Task: estimate the r2SCAN+rVV10 on r2SCAN geometries result for cleavage through a sheet of Ca on Mo sites in the (100) plane of Mo (Im-3m) (2.52 Ca per nm² or 1 per 4 primitive cells of the plane, neutral cell, cut between atomic planes 1.58 Å apart) (remark: the same calculation in r2SCAN missed its lab check; r2SCAN probably overstates the clean faces' magnetism).
Answer: change in the relaxed work of separation per Ca atom (its segregation energy from the crystal to the new surface, negative if it embrittles) -4.70 eV and relative change in the relaxed work of separation (from the pure crystal's) -25.3 %